{"formula": "amorphous-phase InGaZnO4", "case": "In atom (neighbours O at 2.14, 2.16, 2.31 and 2.43 Å; nearest metal Zn at 3.01 Å; 2.47 Å from the defect) with the most spin in its sphere at an O vacancy holding one H (charge 0; as H on metal; the missing O was bonded to 1 In, 1 Ga and 1 Zn; nearest metals Ga at 1.8 Å, Zn at 2.1 Å, In at 2.5 Å, Zn at 2.7 Å and Zn at 3.2 Å)", "xc": "HSE06 on r2SCAN geometries", "remark": "not checked against measurements; a learned potential made the glass; it may ionize in a larger cell; this method's Ga and In couplings were 30 to 70% too small in two measured radicals; the isotropic part lacks core polarization; this form is never the stable one in HSE06", "Fermi contact term for ¹¹⁵In [MHz]": 6299, "principal value of A(¹¹⁵In) with the smallest magnitude [MHz]": 6237, "principal value of A(¹¹⁵In) with the second-largest magnitude [MHz]": 6238, "¹¹⁵In HFCC (largest-magnitude principal component) [MHz]": 6420}